Simulation summary

| Compound | Space group | System | Method | Remark | Result |
|---|---|---|---|---|---|
| cubic ScCu$_4$In | #216 | Cu-site Ni (Ni$_\text{Cu}$), 1 out of 16 | GGA-PBEsol | - | N(E) within ~0.4 eV of E$_F$ 0.386 states/eV per atom |
| monoclinic Fe$_4$ZnGa (100) | #12 | 10.5 Å thick film | GGA-PBEsol | - | N(E) within ~0.2 eV of E$_F$ 0.767 states/eV per atom; spin polarisation near the Fermi level -33.06 %; largest local spin magnetic moment μ$_{spin}$ 2.599 μB |
| 3R delafossite YCuO$_2$ | - | Cu-site Rh (Rh$_\text{Cu}$), dopant: Rh, 25% | PBEsol+U | - | cell spin magnetic moment 2 μB |
| monoclinic KFeAgF$_6$ | #5 | - | r²SCAN+rVV10 | - | largest local spin magnetic moment μ$_{spin}$ 4.066 μB |
| Mn$_2$NiO$_8$ | - | Mn-site Fe (Fe$_\text{Mn}$) in a sheet, 1 out of 6 | GGA-PBEsol | - | cell spin magnetic moment 3 μB; largest local spin magnetic moment μ$_{spin}$ 0.736 μB |
| Ir2Pt | I4/mmm | (100) surface, 9.6 Å film | optB86b-vdW | doubtful: it includes the strain energy of another functional's geometry | surface energy 2.99 J/m^2 |
| trigonal In$_3$GaSe$_2$S$_2$ | #156 | neutral missing In atom (v$_\text{In}$) (site 2 of 6), 48-atom cell, chemical potentials of the pure elements | rVV10 | - | defect formation energy 2.02 eV |
| Fe2UP2 | I4/mmm | Zr replacing U (ZrU), 1 in 5 | SevenNet-l3i5 (machine-learned potential) | - | substitution energy -0.58 eV |